Calculated properties

| Formula | Symmetry | Case | Theory | Result |
|---|---|---|---|---|
| AgMgZn2 | P4/mmm | on the lattice of MgPdZn2 | HISS | lowest optical phonon at the zone centre (negative if imaginary) 120.3 cm⁻¹ |
| N2PSeTi4 | P-6m2 | - | GGA-PBEsol | lowest optical phonon at the zone centre (negative if imaginary) 146.6 cm⁻¹; resistivity from phonons at 300 K (in the basal plane) 21.24 μΩ cm; resistivity from phonons at 300 K (along c) 16.48 μΩ cm; electron-phonon coupling constant λ 0.309; electrons' mean free path at 300 K 7.917 nm |